First-principles data

compound  symmetry  case  theory  remark  result
thermal ABC-type ALD of MoSi2 (A = MoCl4, B = Si2Cl6, C = H2) on Si-terminated tetragonal MoSi2(112)  -  doses: 10 Pa for 2 s then 100 Pa for 10 s then 100 Pa for 10 s, with 5 s purges  a mean-field microkinetic model on RPBE//rev-vdW-DF2 (worse than guessing on published processes)  this model missed its lab check; some by-products' volatility is assumed; no growth of MoSi2; that may be false, as this functional puts deposition too far uphill  net Mo growth per cycle (100 °C) 0.00 atoms/nm²; net Si growth per cycle (100 °C) 0.00 atoms/nm²; net Mo growth per cycle (300 °C) -0.027 atoms/nm²; net Si growth per cycle (300 °C) -0.055 atoms/nm²
YRhSi  Pnma  r2SCAN structure, axes b < a < c  PBEsol  -  mean Fermi velocity 3.69 ×10⁵ m/s
the gas-phase ion-pair formation e⁻ + YCl3(PH3) → YCl3⁻ + PH3⁺ + e⁻  -  -  PBE0-D3(BJ)//ωB97X-D3(BJ)  not checked against measurements  thermochemical threshold energy at 0 K 9.05 eV
perovskite SrHfO3 with 2 Ga substituting for Hf and 1 O vacancy per 8 formula units  -  lowest arrangement found, stress-free, space group Amm2, pseudocubic axes a ≤ b ≤ c  PBEsol on r2SCAN+rVV10 geometries  this method missed its lab check  optical permittivity along a 4.41; optical permittivity along b 4.41; optical permittivity along c 4.28
gas-phase reaction AlCpMe2 → AlCpMe + Me  -  -  CCSD(T)//PBE0-D3(BJ)  not checked against measurements  bond dissociation enthalpy at 298 K 321.1 kJ/mol
rhodium cluster (5 atoms) on α-phase Al2O3(0001) (fluorinated, 15.3 μ-F per nm²)  -  most stable of the structures adsorbed flat  r2SCAN+rVV10  the flat form isn't level  shortest Rh-Rh distance within the cluster 2.32 Å; shortest distance to a surface F atom 3.13 Å; net Bader charge on the cluster 0.11 e; net Hirshfeld spin moment on the cluster 6.9 μB; adhesion energy against the free cluster frozen in this shape (positive if bound) 0.59 eV
diamond-cubic germanium  Fd-3m  As_i center, q = -1  PBEsol  from a small supercell, whose images affect the defect strongly; the host's gap nearly or wholly closes in this functional  on-site force constant of As (softest direction) 5.9 eV/Å²; on-site force constant of As (intermediate direction) 7.9 eV/Å²; on-site force constant of As (stiffest direction) 14.1 eV/Å²
a-In-Zn-O (cation ratio In:Zn = 1:1)  -  O atom (bonded to 3 In and 1 Zn at 2.05 to 2.39 Å), pristine, quenched model 4  r2SCAN  such values missed their lab check; a learned potential made the glass  quadrupole coupling C_Q of ¹⁷O 2.49 MHz; field-gradient asymmetry η 0.25
Si dangling bond bonded to two Si atoms and one Ge atom near the SiO2/strained Si0.75Ge0.25(110) interface, Si0.75Ge0.25 at the in-plane lattice constant of Si  -  located in Si0.75Ge0.25, interface 2 at a distance of 0.9 Å  HSE06  one site in one model; this method missed its lab check  isotropic Si-29 hyperfine coupling of the atom with the most spin (charge state 0) -243.6 MHz
N2 on the mixed aluminum/nickel-terminated NiAl (110) surface  -  -  rev-vdW-DF2  -  shortest bond from adsorbate N to surface Ni 1.85 Å; N-N bond length within the adsorbate 1.12 Å
wurtzite-type Al0.75Sc0.25N doped with silicon on 4.17% of the cation sites and carbon on 4.17% of the anion sites  -  fully relaxed, single Al34Sc12Si2C2N46 SQS, single domain  PBEsol  not checked against measurements  elastic constant C11 314 GPa; elastic constant C12 148 GPa; elastic constant C13 127 GPa; elastic constant C33 217 GPa; elastic constant C44 101 GPa
the reaction Ti(N(CH3)2)2Cl2* → Ti(N(CH3)2)Cl2* + N(CH3)2* on Si-terminated C54-TiSi2(111) precovered with 17.6 Si per nm²  -  1.36 nm² cell  harmonic transition-state theory on rev-vdW-DF2  this method missed its lab check on clean surfaces' barriers; the layer has a lower arrangement that the search missed; the saddle has no imaginary mode on a rigid slab; counts from the reactant's rearranged layer; the search may have missed a lower arrangement of the layer; DFT didn't follow the whole path  log10 of the reaction probability per collision from the gas (300 °C) -0.4
beta-silicon nitride  P63/m  Pt_i center, spin-polarized, total moment 1 μB at charge state -1 and 0 μB at charge state -2  r2SCAN  one charge is never the lowest (negative U); this method missed its lab check  transition level above valence band (-1/-2) 3.26 eV; transition level below conduction band (-1/-2) 1.73 eV
SiF4 adsorbed on Ir(111)  -  -  detailed balance with unit sticking on rev-vdW-DF2  this method missed its lab check on binding energies  log10 of the desorption rate constant in s⁻¹ (200 °C) 13.0; log10 of the desorption rate constant in s⁻¹ (300 °C) 13.2; log10 of the desorption rate constant in s⁻¹ (400 °C) 13.3
a-SiO2 surface at a coverage of 4.1 OH/nm²  -  band of the O-H stretch of hydrogen-bonded OH bonded to Si (the 2nd highest in wavenumber of 3 such; one mode per cell) at the reacting site before the step O-H* + HfCl4 → O-HfCl3* + HCl, simulation cell of 1.5 nm²  PBEsol  not checked against measurements; one small patch, and a learned potential made the glass  infrared intensity (per cell, field normal to the surface) 1.9 km/mol
amorphous TiO2 with 4.1 OH per nm²  -  reaction O-H* + Mo(MeCp)(CO)2(NO) → O-Mo(CO)2(NO)* + MeCpH (Mo(MeCp)(CO)2(NO) = dicarbonyl(methylcyclopentadienyl)(nitrosyl)molybdenum), 1.46 nm² cell, gas at 10 Pa  transition-state theory on r2SCAN+rVV10  this method missed its lab check on sticking probabilities; one patch of a glass that a learned potential made  Arrhenius activation energy of the reaction from the adsorbed state (250 °C) 0.96 eV; log10 of the prefactor of the reaction from the adsorbed state in s⁻¹ (250 °C) 12.8; log10 of the rate constant of the reaction from the adsorbed state in s⁻¹ (250 °C) 3.5; log10 of the reverse rate constant in s⁻¹ (250 °C) 8.5; log10 of the reaction probability per collision (250 °C) -7.0